| Crystal | Space group | System | Method | Remark | Result |
|---|---|---|---|---|---|
| SiCl4 adsorbed on Si-terminated NiSi2(111) precovered with 2.6 Me-amd per nm² | - | 1.54 nm² cell, Me-amd: N,N'-dimethylacetamidinate | r2SCAN+rVV10//rev-vdW-DF2 | the same calculation in rev-vdW-DF2 missed its lab check on clean surfaces; the clean surface's cell may differ in width | adsorption energy relative to that on the clean surface (positive = destabilized) 0.01 eV |
| MoF6 adsorbed on Mo(111) | - | - | r2SCAN+rVV10//rev-vdW-DF2 | the same calculation in rev-vdW-DF2 missed its lab check on binding energies | harmonic Gibbs free energy of adsorption at 10 Pa and 200 °C -3.05 eV; harmonic Gibbs free energy of adsorption at 10 Pa and 300 °C -2.85 eV; harmonic Gibbs free energy of adsorption at 10 Pa and 400 °C -2.65 eV |
| a free-standing (101) film of 8 cation layers cut from polar orthorhombic (Pca21) HfO2 | - | polar axis c, with 1 × (O replaced by N on the positive face and H⁺ added on the negative face) per 36 Å² cell | r2SCAN+rVV10 | not checked against measurements | effective coordination number CN_eff for cation plane 7, starting from the surface with positive polarization charge 6.5; effective coordination number CN_eff for cation plane 8, starting from the surface with positive polarization charge 5.1 |
| reaction Ru(acac)2(CO)2* → Ru(acac)(CO)2* + acac* on Ru(0001) precovered with 1.3 acac per nm² | - | 1.59 nm² cell, acac: acetylacetonate | harmonic transition-state theory on RPBE//rev-vdW-DF2 | the barrier may be too high, as the path starts above the reactants' lowest state; the saddle is mainly another motion than the bond's breaking; may be too fast, as any rise to the separated fragments isn't counted; the reactant is unbound in this method, so this means little | decadic logarithm of the forward rate coefficient in s⁻¹ at 200 °C 6.8; decadic logarithm of the forward rate coefficient in s⁻¹ at 300 °C 8.0; decadic logarithm of the forward rate coefficient in s⁻¹ at 400 °C 8.9 |
| P21/c monoclinic ZrO2 doped with Si on 6.25% of cation sites, dopants filling adjacent cation planes in turn, planes normal to b of the polar phase | - | fully relaxed Zr30Si2O64 supercell | LDA | not checked against measurements | mean optical dielectric constant 5.18 |
| intermediate 2 of the aqueous Si(OSiH3)(OH)F-OSiH3 + H3PO4 reaction (Si-O bond breaking, cluster model of SiO2) | - | 3 further explicit waters, etchant at 1 mol/L, associative path; at this point: adduct | ωB97M-V/SMD//B3LYP-D4 | - | Wiberg bond index of the Si–O bond to the leaving group 0.37; central Si atomic charge (IAO) 1.93 e; leaving-oxygen IAO charge -0.85 e |
| gas-phase reaction InCl2(OtBu) → InCl(OtBu) + Cl | - | - | PBE0-D3(BJ) | - | In-Cl internuclear distance to the outgoing ligand in the undissociated reactant 2.313 Å; summed Wiberg-Mayer bond order to the departing ligand 0.88; inverse compliance constant of the breaking bond 211 N/m; q_Bader(LG), reactant (LG = leaving group) -0.57 e; bond snapping energy (electronic, unrelaxed fragments) 368 kJ/mol |
| monoclinic zirconia | - | pair made of a nitrogen-on-oxygen substitution and a tantalum-on-zirconium substitution, defect charge 0, O site with CN = 4, C1 point symmetry | r2SCAN | - | N–Ta bond length at the defect 1.981 Å; total spin magnetic moment 0 Bohr magnetons |
| ditantalum nitride | P-31m | Cl trapped at a vacancy of Ta, Cl coordinated by 5 Ta and 4 N | r2SCAN | - | closest Cl-Ta contact 2.40 Å; closest Cl-N contact 2.53 Å; Cl–vacancy distance (vacancy on the nearest ideal Ta site) 1.00 Å |
| cobalt | Fm-3m | - | PBEsol | not checked against measurements | bulk ballistic conductance per unit area along [100] at 300 K 1.74 ×10¹⁵ S/m² |
| single V adatom on suspended graphene containing a divacancy with its 4 edge atoms alternately replaced by N and O | - | - | r2SCAN+rVV10 | this method missed its lab check | binding energy at the global-minimum site with respect to the free atom, positive if bound 4.87 eV; transition-state energy for penetration relative to the free atom -4.76 eV; energy relative to bulk V at its deepest site 0.04 eV; transition-state energy of through-layer migration, bulk vanadium as reference 0.15 eV; relative energy of the deepest site (zero: adatom on pristine sheet) -3.79 eV; energy at the through-sheet saddle point with respect to an adatom on the defect-free sheet -3.68 eV |
| amorphous SiO2 surface at a coverage of 4.1 Si-CH3 groups per nm² | - | C atom (in a molecule with no bond to the surface; bonded to H, O and C) of intact adsorbed benzaldehyde, at a coverage of 0.69/nm² | HSE06 ΔSCF on r2SCAN+rVV10 geometries | its lab check passed, but had no case like this; one small patch, and a learned potential made the glass; at best metastable, as a reacted form is lower | EB(C 1s) (adsorbate-free surface E_vac = 0, calibrated to one experimental line) 292.01 eV |
| Si0.5Ge0.5(100) 2×1 with a single H bonded to each dimer atom | - | etch step (*Ge)(*Si)SiF2 + HF(g) → (*Si)SiF3 + *GeH (HF breaking the Si-Ge back bond; once the site has reacted with 1 HF), one Si at the site starts with bonds of 1.60 and 1.60 Å to F, 2.35 Å to another Si and 2.38 Å to Ge, simulation cell of 1.22 nm² | transition-state theory on ωB97M-V//r2SCAN+rVV10 | r2SCAN+rVV10 missed its lab check on barriers; one random arrangement of the alloy | log10 of the reaction rate per free site (s⁻¹) from the gas at 1 Torr and 25 °C -19.6; log10 of the reaction rate per free site (s⁻¹) from the gas at 1 Torr and 250 °C -9.9; log10 of the reaction rate per free site (s⁻¹) from the gas at 1 Torr and 600 °C -4.7; log10 of the rate constant (s⁻¹) from the adsorbed state at 25 °C -12.9 |
| gas-phase reaction TiCl4(CO) → TiCl4 + CO | - | - | r2SCAN-D4//PBE0-D3(BJ) | not checked against measurements | bond dissociation enthalpy (BDE) at 298 K 4.9 kJ/mol |
| gas-phase reaction cyclo[C(CH2CH3)(SiI3)CHCHCHCH] → EtCp + SiI3 | - | - | PBE0-D3(BJ) | not checked against measurements | ΔH_rxn at 298 K 251.2 kJ/mol; reaction entropy at 298 K and 1 bar 208 J/(mol K) |
| F adsorbed on clean Al(111), coverage 21.8 nm⁻² | - | 0.83 nm² slab cell | RPBE//r2SCAN+rVV10 | a rebuilt layer, which a real surface needn't reach; r2SCAN+rVV10 missed its lab check on level shifts | electron work function 4.21 eV; change in surface work function compared with the surface before modification 0.19 eV |
| one Ir atom on free-standing monolayer 1H-WSe2 with two neighbouring Se vacancies in the upper face | - | where it lands from above | r2SCAN+rVV10 | - | Ir Bader charge -0.63 e; Hirshfeld magnetic moment of Ir 0.47 Bohr magnetons; total magnetic moment 1 Bohr magnetons; shortest iridium–tungsten distance 2.38 Å; shortest iridium–selenium distance 2.58 Å |
| Mg-substituted wurtzite ZnO (16.7% cation-site substitution) | - | (0001) film, equibiaxial strain -3%, one SQS realization (Zn40Mg8O48), lowest unconstrained path found for polarization switching in 48 f.u. | PBEsol | not checked against measurements | transition-state energy for polarization switching, relative to the initial polar state 65.4 meV per formula unit |
| WOI2(a) → WOI(a) + I(a) on the Si-terminated (112) face of the tetragonal polymorph of WSi2 | - | - | harmonic transition-state theory on rev-vdW-DF2 | this method missed its lab check on barriers; no saddle, as the path falls straight to the products | lg(k_rev/s⁻¹) at 300 °C, site-normalised, unit coverages 7.5 |
| aqueous cleavage of the As-O bond of As(OH)2-OAs(OH)2 (a cluster model of the native oxide of a III-V compound of As) by F⁻ | - | microsolvated by 3 extra waters, 1 mol/L etchant, associative route | r2SCAN-D4/SMD//B3LYP-D4 | this method missed its lab check | ΔG‡ at 25 °C (maximum rise in G from the reactants or any prior minimum) 51.4 kJ/mol; log10 k (Eyring, per bond, k in s⁻¹, 25 °C, 1 M etchant) 3.8 |
| fluorinated (-111) surface of monoclinic HfO2 with 18.3 F atoms per nm² | - | reaction Hf* + 4 F* + 2 C2H6(g) → Hf vacancy + HfF2(C2H5)2(g) + 2 HF(g) at a top Hf atom (originally bonded to already come out onto the surface, 6.3 Å from its site, and has 6 F), 1.31 nm² supercell with the surface rebuilt | rev-vdW-DF2//r2SCAN+rVV10 | r2SCAN+rVV10 missed its lab check on which materials etch; the surface has many rebuilt forms, and lower ones may exist; the surface is metastable, as it has a lower form | overall energy of reaction per atom etched 6.96 eV |
| gaseous Mo2Cl10 in the saturated vapor over solid Mo2Cl10 | - | molecular crystal, space group Pnma, Z = 4 | r2SCAN+rVV10//rev-vdW-DF2 | the same calculation in rev-vdW-DF2 missed its lab check on differences between like compounds; melting and decomposition are ignored; the crystal's vibrations may need more k-points; the crystal's electronic state is unsure | mole fraction at the temperature giving a vapor pressure of 1 Torr 8.1e-05 |
| bare TiC(100) | - | recoil ejection of C from the surface, kick along the outward normal to the C atom, which has 5 C-Ti bonds to the surface and is outermost, 0.75 nm² cell at 0 K, one trajectory after a recoil of 9.722 eV | r2SCAN molecular dynamics | - | magnetisation integrated within the C's atomic spheres at t = 49.72 fs 1.06 Bohr magnetons; magnetisation integrated within the C's atomic spheres at t = 64.64 fs 1.06 Bohr magnetons |
| a-MoO3 surface (4.1 OH nm⁻²) representing the native oxide of molybdenum | - | reaction [C2H3O2]* + Hf(NMe2)4 → NMe2* + [C2H3O2]Hf(NMe2)3* (Hf(NMe2)4 = tetrakis(dimethylamido)hafnium) at a full inhibitor layer of acetic acid (bound by AcOH + OH* → C2H3O2* + H2O; 4.1 per nm²), less one molecule per cell,, 1.46 nm² periodic slab, gas held at 10 Pa | transition-state theory on r2SCAN+rVV10 | not checked against measurements; from a constrained structure, not a true saddle; its electronic state is in doubt; one patch of a glass that a learned potential made; the reference layer relaxed to a lower form; with estimated vibrations | log10 of the first-order pre-exponential factor for reaction of the adsorbed species in s⁻¹ at 250 °C 13.1; log10(k/s⁻¹) from the adsorbed state at 250 °C 7.6 |
| reaction VO(OH)2(g) + e⁻ → VO(OH)⁺(g) + OH(g) + 2e⁻ | - | - | B2GP-PLYP-D3(BJ)//ωB97X-D3(BJ) | not checked against measurements | thermodynamic energy threshold E_thr at 0 K 12.69 eV |
| gas-phase reaction SnMeF3 → SnF3 + Me | - | - | PBE0-D3(BJ) | - | Sn-C internuclear distance to the outgoing ligand in the undissociated reactant 2.104 Å; summed Wiberg-Mayer bond order to the departing ligand 0.89; inverse compliance constant of the breaking bond 232 N/m; q_Bader(LG), reactant (LG = leaving group) -0.21 e; bond snapping energy (electronic, unrelaxed fragments) 331 kJ/mol |
| interstitial Ru in amorphous Ta3N5 | - | charge +1, Fermi level at the gap centre, ⟨lowest-energy site⟩ averaged over the simulation cells | r2SCAN | not checked against measurements; a learned potential made the glass; charge or spin leaves the guest in some cells; the glass settled further in some cells | E_sol (ref. bulk Ru) 0.01 eV; formation energy with μ_Ru set to the energy of an isolated Ru atom -6.27 eV |
| TiN | Fm-3m | in tension along [100], other stresses relaxed | PBEsol | the same calculation in r2SCAN missed its lab check; in r2SCAN an instability sets in before the peak | ideal tensile strength σ_ideal at the first Cauchy stress maximum 35.6 GPa |
| In-Ga-Zn oxide (amorphous, 4:2:3 metal atomic ratio) | - | Ga atom (neighbours O at 1.78, 1.81, 1.86 and 1.91 Å; nearest metal Zn at 2.83 Å; 2.56 Å from the defect) at an O vacancy (charge +2; the missing O was bonded to 2 In and 2 Ga; nearest metals Ga at 2.3 Å, In at 2.3 Å, Ga at 2.6 Å, In at 2.6 Å and In at 3.4 Å) | r2SCAN ΔSCF | not checked against measurements; a learned potential made the glass; without the cell's charged background, about 0.2 eV higher per unit of positive charge | Ga 2p core-level shift (CLS) from the mean Ga binding energy in the pristine film 0.40 eV |
| neutral Be atom interacting with a neutral W atom in vacuum | - | lowest electronic state found, relative to the separated-atom limit | scalar-relativistic r2SCAN | not checked against measurements | E_int at R = 0.45 Å 649.0 eV; E_int at R = 0.5 Å 473.5 eV; E_int at R = 0.6 Å 267.0 eV |
| reaction Ru(CO)3(PH3)(g) + e⁻ → Ru(CO)2(PH3)⁺(g) + CO(g) + 2e⁻ | - | - | PBE0-D3(BJ)//ωB97X-D3(BJ) | not checked against measurements | thermodynamic energy threshold E_thr at 0 K 8.70 eV |
| wurtzite polymorph of GaN | - | (0001) film, εxx = εyy = +2% | r2SCAN+rVV10 | - | cell volume normalized per cation site 23.30 Å³; unit-cell c/a ratio 1.581; average internal parameter u 0.3815; average in-plane stress (positive = tensile, negative = compressive) 8.3 GPa |